HSE06 hybrid DFT gives a Nb–Sn defect pair (Nb_Hf–Sn_Hf) in monoclinic HfO2 (charge 0, spin 1/2, about C1 symmetry, nucleus: O with 3 Hf at 2.14 to 2.25 Å and 1 Sn at 2.21 Å, 4.0 Å from the atom with the most spin) an isotropic ¹⁷O HFCC of -4.91 MHz, a ¹⁷O anisotropic hfi parameter (A∥ − a)/2 of -0.74 MHz, a ¹⁷O quadrupolar coupling constant C_Q of -2.06 MHz, an asymmetry parameter of the electric-field-gradient (EFG) tensor of 0.25, a spin-up minus spin-down electron count in the atom's Voronoi cell of 0.005 electrons and a l = 0 projected spin population in the atom's PAW sphere of 0.001 electrons.